Calculated properties

formula; system; method; remark; thermochemical threshold E_th(0 K) [eV]
gas-phase dissociative ionization e⁻ + GeH2(vinyl) → GeH2 + C2H3⁺ + 2 e⁻; -; PBE0-D3(BJ)//ωB97X-D3(BJ); not checked against measurements; 11.33
gas-phase dissociative electron attachment e⁻ + GaMe2(SMe) → GaMe2⁻ + SMe; -; B2GP-PLYP-D3(BJ)//ωB97X-D3(BJ); not checked against measurements; 2.66
gas-phase dissociative ionization e⁻ + ZnMe2(NH3) → ZnMe2 + NH3⁺ + 2 e⁻; -; r²SCAN-D4//ωB97X-D3(BJ); not checked against measurements; 10.22
gas-phase DEA channel SiH(CF3) + e⁻ → SiH⁻ + CF3; -; B2GP-PLYP-D3(BJ)//ωB97X-D3(BJ); not checked against measurements; 1.79
gas-phase dissociative ionization e⁻ + BMe(NH3) → B(NH3)⁺ + CH3 + 2 e⁻; -; B2GP-PLYP-D3(BJ)//ωB97X-D3(BJ); not checked against measurements; 9.56
dissociation of an isolated WO(OH) molecule into W(OH) and O⁻ upon capture of a free electron; -; PBE0-D3(BJ)//ωB97X-D3(BJ); "not checked against measurements; a ground state's spin is unsure"; 6.35
gas-phase ion-pair formation e⁻ + MgCl(OEt) → Mg(OEt)⁺ + Cl⁻ + e⁻; -; CCSD(T)//ωB97X-D3(BJ); not checked against measurements; 8.56
dissociative ionization of gaseous SiFClBr2 into SiFClBr + Br⁺ + 2 e⁻ by electron impact; -; r²SCAN-D4//ωB97X-D3(BJ); not checked against measurements; 15.70
dissociative ionization of gaseous SnF(OH)3 into Sn(OH)3 + F⁺ + 2 e⁻ by electron impact; -; CCSD(T)//ωB97X-D3(BJ); not checked against measurements; 22.26
the gas-phase dissociative ionization e⁻ + Mo(CO)2 → Mo(CO)⁺ + CO + 2 e⁻; -; r²SCAN-D4//ωB97X-D3(BJ); "not checked against measurements; a ground state's spin is unsure"; 8.65
gas-phase dissociative electron attachment e⁻ + TaMeCl → TaCl⁻ + CH3; -; PBE0-D3(BJ)//ωB97X-D3(BJ); "not checked against measurements; includes a large, rough spin-orbit shift; a ground state's spin is unsure"; 1.98
the gas-phase ion-pair formation e⁻ + Ta(CF3)Cl4 → Ta(CF3)Cl3⁺ (rearranged) + Cl⁻ + e⁻; -; B2GP-PLYP-D3(BJ)//ωB97X-D3(BJ); not checked against measurements; 6.92
dissociative ionization of gaseous HCOF into HCO + F⁺ + 2 e⁻ by electron impact; -; r²SCAN-D4//ωB97X-D3(BJ); not checked against measurements; 22.64
gas-phase ion-pair formation e⁻ + MoCp2Me2 → MoCpMe2⁺ + Cp⁻ + e⁻; -; r²SCAN-D4//ωB97X-D3(BJ); "not checked against measurements; a ground state's spin is unsure"; 7.79
the gas-phase ion-pair formation e⁻ + As(CF3)3 → As(CF3)2⁻ + CF3⁺ + e⁻; -; ωB97M-V//ωB97X-D3(BJ); not checked against measurements; 8.99
the gas-phase ion-pair formation e⁻ + TiMeCl2 → TiMeCl⁺ + Cl⁻ + e⁻; -; ωB97M-V//ωB97X-D3(BJ); not checked against measurements; 8.50
gas-phase dissociative electron attachment e⁻ + SiF3(acac) → SiF3 + acac⁻; acac: acetylacetonato; B2GP-PLYP-D3(BJ)//ωB97X-D3(BJ); not checked against measurements; 1.99
gas-phase ion-pair formation e⁻ + SiMe3(iPr) → SiMe3⁻ + iPr⁺ + e⁻; -; PBE0-D3(BJ)//ωB97X-D3(BJ); not checked against measurements; 10.05
the gas-phase dissociative ionization e⁻ + Ti(NMe2)(OH)3 → Ti(NMe2)(OH)2⁺ + OH + 2 e⁻; -; B2GP-PLYP-D3(BJ)//ωB97X-D3(BJ); not checked against measurements; 11.01
ion-pair production in the gas phase (e + SnCl3(OSiH3) → SnCl2(OSiH3)⁺ + Cl⁻ + e); -; r²SCAN-D4//ωB97X-D3(BJ); not checked against measurements; 8.46
gas-phase dissociative ionization e⁻ + Y(vinyl)Cl2 → Y(vinyl)Cl + Cl⁺ + 2 e⁻; -; r²SCAN-D4//ωB97X-D3(BJ); not checked against measurements; 18.41
I-atom loss on electron ionization of gaseous LuI2 (products: LuI⁺ + I + 2 e⁻); -; PBE0-D3(BJ)//ωB97X-D3(BJ); not checked against measurements; 10.04
the gas-phase dissociative ionization e⁻ + SiClBr2I → SiClBrI⁺ + Br + 2 e⁻; -; ωB97M-V//ωB97X-D3(BJ); not checked against measurements; 11.21
dissociative ionization of gaseous GeCl(OH)2 into Ge(OH)2 + Cl⁺ + 2 e⁻ by electron impact; -; r²SCAN-D4//ωB97X-D3(BJ); not checked against measurements; 15.10
gas-phase dissociative ionization e⁻ + C2HF3 → CF2=CH + F⁺ + 2 e⁻; parent molecule: trifluoroethylene; r²SCAN-D4//ωB97X-D3(BJ); -; 22.51
the gas-phase ion-pair formation e⁻ + SeO2F2 → SeOF2⁺ + O⁻ + e⁻; -; ωB97M-V//ωB97X-D3(BJ); "not checked against measurements; unsure, as CCSD(T) disagrees"; 12.35
dissociative ionization of gaseous RuFCl2 into RuFCl + Cl⁺ + 2 e⁻ by electron impact; -; B2GP-PLYP-D3(BJ)//ωB97X-D3(BJ); "not checked against measurements; an electronic state is unsure"; 15.21
dissociative ionization of gaseous NiHBr into NiH + Br⁺ + 2 e⁻ by electron impact; -; r²SCAN-D4//ωB97X-D3(BJ); not checked against measurements; 14.99
the gas-phase dissociative electron attachment e⁻ + BO2 → BO + O⁻; -; ωB97M-V//ωB97X-D3(BJ); not checked against measurements; 4.20
the gas-phase dissociative ionization e⁻ + RuMe(CO)2 → RuMe(CO) + CO⁺ + 2 e⁻; -; ωB97M-V//ωB97X-D3(BJ); not checked against measurements; 15.76
production of OH⁻ plus TaF3 by dissociative attachment of a free electron to vapor-phase TaF3(OH); -; ωB97M-V//ωB97X-D3(BJ); not checked against measurements; 2.95
gas-phase dissociative ionization e⁻ + GaMe(hfac) → Ga(hfac) + CH3⁺ + 2 e⁻; hfac: hexafluoroacetylacetonato; ωB97M-V//ωB97X-D3(BJ); not checked against measurements; 11.07